{"formula": "Al2SbAs", "sg": "P-4m2", "case": "interstitial Fe, an ordered alloy", "xc": "r2SCAN+rVV10", "Bader charge of the Fe atom (defect charge +1) [e]": 0.30, "Bader charge of the Fe atom (defect charge 0) [e]": -0.02}